Simulation summary

formula, system, theory, silicon 2p3/2 ionisation energy referred to the adsorbate-free surface's vacuum level after calibration against a single measured line [eV], Si 2p3/2 BE shift from the substrate signal [eV]
bare Si(100) p(2×2) surface with tilted dimers, "surface Si atom (bonded to 3 Si, and to O of the adsorbate; 0.5 Å below the adsorbate-free surface's top heavy atom) beside intact adsorbed H2O, surface coverage 0.85 nm⁻²", PBEsol ΔSCF on r2SCAN+rVV10 geometries, 105.24, 0.90